rock-salt GdTe: theory against experiment

### Resistivity at 300 K
| source | value | notes |
|---|---|---|
| expt. | 700 μΩ cm | cubic |
| PBEsol | 31 μΩ cm | calculated |

### Band gap
| source | value | notes |
|---|---|---|
| expt. | 0 eV | cubic, metallic, no gap |
| r2SCAN+rVV10 | 0.00 eV | calculated |
| HSE06 | 0.00 eV | calculated |
| PBE | 0.00 eV | calculated |
| r²SCAN | 0.00 eV | calculated |